Task: estimate the r2SCAN meta-GGA result for tetragonal intermetallic Y2Mg3Rh8Bi3 in P4/mmm.
Answer: calculated band-gap energy 0.00 eV

Task: estimate the r2SCAN+rVV10 result for hexagonal LaHSe in P6_3/mmc.
Answer: atomic volume 19.6 Å3/atom

Q: What does r2SCAN meta-GGA give for cubic Sr3IrCl3 (strontium iridium chloride) in Pm-3m?
A: The calculated density is 4.44 g/cm³ and the cohesion energy is 4.19 eV per atom.

Q: What does GGA-PBE give for orthorhombic AgBaHoTe3 (silver barium holmium telluride) in Cmcm?
A: The calculated density is 6.71 g/cm³ and the energy above the lowest-energy combination of other phases is -25 meV/atom.

Q: What does HSE06 hybrid DFT give for Be11C4N2 in C2/m?
A: The calculated direct band gap is 2.57 eV.

Q: What does r2SCAN meta-GGA give for CaAuGa3 in I4mm?
A: The magnetic moment per atom is 0.00 μ_B/atom.

Q: What does r2SCAN meta-GGA give for ReRuP in Pnma?
A: The atomic volume is 13.2 Å3/atom.

Task: estimate the r2SCAN meta-GGA result for trigonal Li3PtH6 (lithium platinum hydride) in P-3m1.
Answer: calculated density 3.71 g/cm³, energy above the lowest-energy combination of other phases 94 meV/atom, cohesion energy 2.80 eV per atom and DOS(E_F) 0.11 per eV per atom